Task: estimate the rev-vdW-DF2//r2SCAN+rVV10 result for HfCl4 adsorbed on a full inhibitor layer of bis(dimethylamino)dimethylsilane (bound by SiMe2(NMe2)2 → SiC6H17N2* + ½ H2; 1.2 per nm²) on bare Pt(111) (1.67 nm² cell) (remark: not checked against measurements).
Answer: molecular adsorption energy (negative if bound) -2.33 eV

Task: estimate the r2SCAN+rVV10 result for (1,3-cyclohexadiene)(p-cymene)ruthenium adsorbed on a full inhibitor layer of bis(dimethylamino)dimethylsilane (bound by SiMe2(NMe2)2 → SiC6H17N2* + ½ H2; 1.9 per nm²), less one molecule per cell, on clean (0001) facet of Ru (1.57 nm² cell) (remark: not checked against measurements; it binds more strongly between the inhibitors).
Answer: molecular adsorption energy (negative if bound) -1.44 eV

Task: estimate the HSE06-D3(BJ)//r2SCAN+rVV10 result for bis(ethylcyclopentadienyl)ruthenium adsorbed on a full inhibitor layer of aniline (bound by aniline + OH* → C6H6N* + H2O; 3.6 per nm²) on wurtzite CoO(0001) with 5.7 bridging OH per nm² (a model of cobalt's native oxide) (1.40 nm² cell) (remark: not checked against measurements).
Answer: molecular adsorption energy (negative if bound) -0.86 eV

Q: What does ωB97M-V//r2SCAN+rVV10 give for pyridine adsorbed on Si(100)-(2×1):H with one H per dimer atom (1.18 nm² cell) (remark: not checked against measurements)?
A: The molecular adsorption energy (negative if bound) is -0.36 eV.

Q: What does rev-vdW-DF2//r2SCAN+rVV10 give for HfCl4 adsorbed on a full inhibitor layer of 2,2,6,6-tetramethyl-3,5-heptanedione (enol) (bound by Hthd + OH* → C11H19O2* + H2O; 1.4 per nm²), less one molecule per cell, on amorphous SiO2 with 4.1 OH/nm² (1.45 nm² cell) (remark: not checked against measurements; one patch of a glass that a learned potential made; the slab has a lower form)?
A: The molecular adsorption energy (negative if bound) is -1.19 eV.

Task: estimate the optB88-vdW//r2SCAN+rVV10 result for HfCl4 adsorbed on a full inhibitor layer of iodoethane (bound by EtI → C2H5* + I*; 2.7 per nm²), less one molecule per cell, on clean (111) facet of Cu (1.48 nm² cell) (remark: not checked against measurements).
Answer: molecular adsorption energy (negative if bound) -1.08 eV

Task: estimate the r2SCAN+rVV10 result for MoOF4 adsorbed on a full inhibitor layer of aniline (bound by aniline → C6H6N* + ½ H2; 2.6 per nm²) on clean (110) facet of Mo (1.54 nm² cell) (remark: not checked against measurements; the adsorbed precursor is ionized, so this holds only at about one per cell).
Answer: molecular adsorption energy (negative if bound) -1.83 eV

Task: estimate the r2SCAN+rVV10 result for MoOCl4 adsorbed on a full inhibitor layer of (dimethylamino)trimethylsilane (bound by SiMe3(NMe2) + H* → SiC3H9* + C2H7N; 2.7 per nm²), less one molecule per cell, on amorphous Al2O3 with 7.2 OH per nm² (1.11 nm² cell) (remark: not checked against measurements; one patch of a glass that a learned potential made; the slab has a lower form).
Answer: molecular adsorption energy (negative if bound) -0.83 eV

Task: estimate the RPBE//r2SCAN+rVV10 result for RuO4 adsorbed on TiN(111) capped with a complete NH layer in place of the next N layer (0.93 nm² cell) (remark: not checked against measurements; a structure isn't fully relaxed; includes a rearrangement of the surface).
Answer: molecular adsorption energy (negative if bound) -1.64 eV

Q: What does r2SCAN+rVV10 give for tricarbonyl(trimethylenemethane)ruthenium adsorbed on a full inhibitor layer of aniline (bound by aniline + OH* → C6H6N* + H2O; 2.3 per nm²) on hydroxylated monoclinic ZrO2 (-111) surface with a bridging OH density of 4.5 nm⁻² (1.33 nm² cell) (remark: not checked against measurements)?
A: The molecular adsorption energy (negative if bound) is -0.88 eV.

Task: estimate the ωB97M-V//r2SCAN+rVV10 result for bis(cyclopentadienyl)dimethylhafnium adsorbed on a full inhibitor layer of trimethoxy(propyl)silane (bound by Si(nPr)(OMe)3 + H* → SiC5H13O2* + CH4O; 2.5 per nm²) on amorphous HfO2 with 6.7 OH/nm² (1.19 nm² cell) (remark: not checked against measurements; one patch of a glass that a learned potential made).
Answer: molecular adsorption energy (negative if bound) -0.79 eV

Q: What does HSE06-D3(BJ)//r2SCAN+rVV10 give for HfCl4 adsorbed on a full inhibitor layer of acetic acid (bound by AcOH + OH* → C2H3O2* + H2O; 3.4 per nm²) on native oxide of tungsten, modeled as amorphous WO3 with 4.1 OH per nm² (1.46 nm² cell) (remark: not checked against measurements; one patch of a glass that a learned potential made)?
A: The molecular adsorption energy (negative if bound) is -1.46 eV.